At the r2SCAN level, Mn6Ga3C2N (C2/m) shows a maximum spin moment within an atomic sphere of 2.67 μB and an energy by which the best altermagnetic configuration is favored over the best non-altermagnetic one of -47 meV per magnetic atom.
At the r2SCAN level, ordered InAs0.5P0.5 (P-4m2) shows a bandgap (r2SCAN, SOC not included) of 0.59 eV.
According to r2SCAN, CrMnCo2 (P4/mmm) has a Drude plasma frequency of 4.14 eV, a Fermi velocity v_F (rms) of 3.44 ×10⁵ m/s, a λ × ρ_0 of 11.3 ×10⁻¹⁶ Ω m², a plasma frequency along the direction where it is lowest of 4.06 eV, a maximum Drude plasma frequency of 4.30 eV and a ρλ along the most favorable axis of 9.50 ×10⁻¹⁶ Ω m².
At the r2SCAN+rVV10 level, Cs2LiAlAs2 (Ibam) shows a d_NN(Al–As) of 2.52 Å, a d_NN(Li–As) of 2.75 Å and a d_NN(Cs–As) of 3.57 Å.
At the HSE06 level, K2LiZn3F12 (R-3m) shows a calculated bandgap energy of 0.0 eV.
At the r2SCAN+rVV10 level, Pb4HgSe5 (I4/mmm) shows a Fermi-level DOS including spin-orbit effects of 0.04 per eV per atom.
At the r2SCAN+U+rVV10 level, SrMn5Cl12 (C2/m) shows a d_NN(Mn–Cl) of 2.54 Å and a d_NN(Sr–Cl) of 2.84 Å.
According to r2SCAN, Y2Ta2C3 (C2/m) has a V/N of 16 Å^3/atom.